anisotropic Eliashberg theory in PBEsol predicts that CaLa₃H₂ (space group R-3m, no. 166) has a superconducting critical temperature T_c (anisotropic Migdal–Eliashberg) of 5.6 K.
DFT (r2SCAN) predicts that Cs₈Ta₇SbF₄₈ (space group R-3, no. 148) has a static dielectric constant of 6.7.
r²SCAN+rVV10 predicts that CsAgCdSe₂ (space group Cmme, no. 67) has a mean atomic volume of 30.2 Å3/atom.
evGW0 from r²SCAN predicts that Tl3VSe4 (space group I-43m) has an evGW0 direct band gap of 2.68 eV.
DFT (r2SCAN) gives TlBa₂CuO₄ (space group P4/mmm, no. 123) a mean atomic volume of 18.9 Å3/atom.
r²SCAN+rVV10 gives YAl₂SbSe₆ (space group Pm, no. 6) a mean atomic volume of 27.7 Å3/atom.
DFT (r2SCAN) gives Li₃BrF₂ (space group I4/mmm, no. 139) a formation energy from the elements of -2.65 eV per atom.
DFT (r2SCAN) gives BaTiGe3O9 (space group P-6c2) a crystal density of 4.42 g/cc, a formation energy with respect to competing phases of 19 meV per atom and a cohesive energy per atom of 5.54 eV per atom.